Calculated properties

bilayer of BiTeBr (Br-Bi-Te from the bottom) on BiTeBr (Te-Bi-Br from the bottom) midway between AbC AbC and AbC BcA stacking, bottom-up stacking notation, uppercase anions by r2SCAN+rVV10 (remark: not checked against measurements) → stacking energy relative to AbC AbC 17.92 meV per unit cell, spacing of the atomic planes bounding the van der Waals gap 3.145 Å
parallel bilayer of CaI2 midway between AbC AbC and AbC BcA stacking, bottom-up stacking notation, uppercase anions by rev-vdW-DF2 (remark: not checked against measurements; sensitive to the choice of valence shells) → stacking energy relative to AbC AbC 19.39 meV per unit cell, spacing of the atomic planes bounding the van der Waals gap 3.576 Å
HfSSe on HfS2 with the Se plane at the interface (Se-Hf-S upward), midway between AbC AbC and AbC BcA stacking, sites labeled bottom to top, uppercase for anions and lowercase for cations, strained to the same lattice parameter by optB86b-vdW (remark: not checked against measurements; sensitive to the choice of valence shells) → stacking energy relative to AbC AbC 26.52 meV per unit cell, spacing of the atomic planes bounding the van der Waals gap 3.162 Å
ZrSSe/SnS2 heterobilayer (top/bottom) in AbC/CaB stacking, upper layer Se-Zr-S bottom to top, sites labeled bottom to top, uppercase for anions and lowercase for cations, strained to the same lattice parameter by optB86b-vdW (remark: not checked against measurements; sensitive to the choice of valence shells) → stacking energy relative to AbC AbC 90.09 meV per unit cell, spacing of the atomic planes bounding the van der Waals gap 3.632 Å
ZrSSe (S-Zr-Se from the top) on HfSe2 in the AbC BcA stacking, sites labeled bottom to top, uppercase for anions and lowercase for cations, strained to the same lattice parameter by rev-vdW-DF2 (remark: not checked against measurements; sensitive to the choice of valence shells) → stacking energy relative to AbC AbC 34.34 meV per unit cell, spacing of the atomic planes bounding the van der Waals gap 3.179 Å
a parallel bilayer of CdCl2 on SnSe2 in AbC BcA stacking, sites lettered from the bottom, anions in capitals, strained to a common lattice by r2SCAN+rVV10 (remark: not checked against measurements) → stacking energy relative to AbC AbC 0.45 meV per unit cell, spacing of the atomic planes bounding the van der Waals gap 3.142 Å, change in electrostatic potential from the bottom vacuum to the top vacuum 53.7 mV, rigid-layer shear mode frequency 14.6 cm^-1, layer-breathing mode (LBM) frequency for rigid layers 28.7 cm^-1, interlayer charge transfer (electrons moved from the lower to the upper layer) -1.66 ×10¹² cm⁻²
a bilayer of PtSSe (Se-Pt-S from the bottom) on ZrS2 in AbC BcA stacking, sites lettered from the bottom, anions in capitals, strained to a common lattice by rev-vdW-DF2 (remark: not checked against measurements; sensitive to the choice of valence shells) → stacking energy relative to AbC AbC 25.70 meV per unit cell, spacing of the atomic planes bounding the van der Waals gap 3.067 Å
SnSSe/PtSe2 heterobilayer (top/bottom) in AbC/CaB stacking, upper layer S-Sn-Se bottom to top, sites labeled bottom to top, uppercase for anions and lowercase for cations, strained to the same lattice parameter by HSE06-D3(BJ) on r2SCAN+rVV10 geometries (remark: not checked against measurements; sensitive to the layer spacing, which this method didn't relax) → stacking energy relative to AbC AbC 164.52 meV per unit cell